Calculated properties

vdW-DF2 run on SrGe₂I₆ (C2/m), freestanding sheet, 2 layers finished: ionization potential = 6.44 eV
r2SCAN-L run on ScTaS₄ (P2/m), freestanding sheet, 2 layers finished: ionization potential = 6.21 eV
r2SCAN run on (001)-oriented trirutile zinc tantalate surface, 18.3 Å film finished: ionization potential = 7.52 eV
PBE0@PBE run on (010)-oriented Al₃PAs₂ surface (Imm2), 11.9 Å film finished: ionization potential = 6.19 eV
EV93 run on (112̄0)-oriented Pb₄CdS₃Se₂ surface (R3m), 6.2 Å film (remark: doubtful: the cell's symmetry or starting geometry may have kept it from a lower structure) finished: ionization potential = 4.27 eV
HSE06 run on magnesium boron nitride (Mg₃BN₃) (P4/mmm), (110) slab, 10.9 Å film finished: ionization potential = 4.26 eV
PBEsol+D3 run on Sn₂S₃Se (Cm), freestanding sheet, 2 layers (remark: doubtful) finished: ionization potential = 6.40 eV
MVS run on LiO₂Cl (P4₂/ncm), freestanding sheet, 1 layer finished: ionization potential = 5.39 eV
HSE06 run on (010)-oriented KBr₂ surface (C2/m), 9.8 Å film finished: ionization potential = 6.99 eV
r2SCAN run on (010)-oriented SnSiGe₂ surface (Pmc2₁), 21.3 Å film, hydrogen-capped finished: ionization potential = 4.24 eV
HSE12s run on RbBaBr3 (Pmmn), (100) surface, 12.2 Å film finished: ionization potential = 6.35 eV
r2SCAN+D3(BJ)-ATM run on (100)-oriented α-sodium thioantimonate surface, 10.6 Å film finished: ionization potential = 6.47 eV
TASK run on WMoS₃Te (Pm), freestanding sheet, 1 layer (remark: doubtful) finished: ionization potential = 4.86 eV
r2SCAN run on (100)-oriented Pb₄SnTe₅ surface (I4/mmm), 9.1 Å film finished: ionization potential = 4.67 eV
r2SCAN+D3(BJ) run on HfTeSe₄ (P2/m), freestanding sheet, 1 layer finished: ionization potential = 5.79 eV
r2SCAN+D3(BJ) run on Mo2Se3Te (P2/m), sheet, 2 layers finished: ionization potential = 4.75 eV